Within r2SCAN, the GaAs(110)/NiSi interface is found to have a γ_int of 1.26 J/m2.